Simulation summary

Task: estimate the DFT (r2SCAN) result for a Pt atom occupying a Pd lattice site (next to 3 Ca and 6 In) in intermetallic CaPdIn (P31m) (1 out of 9).
Answer: lattice parameter a 7.520 Å, c-axis length 4.138 Å, average distance from the dopant site to its 9 nearest neighbors 2.896 Å and relative change in volume per atom -0.071 %

Q: What does hybrid DFT (HSE06) give for the strontium scandium silver telluride SrScAgTe₃ (P2₁/m)?
A: The volume per atom is 29.8 Å3/atom.

Task: estimate the r2SCAN+rVV10 result for a (010)-oriented surface of BiVO₄ (BVO) (Pbcn) (17.8 Å slab).
Answer: specific surface energy 0.51 J/m²

Task: estimate the r2SCAN+SOC result for the (110) surface of MgTaIrZn (F-43m) (4.4 Å film).
Answer: work function Φ 4.13 eV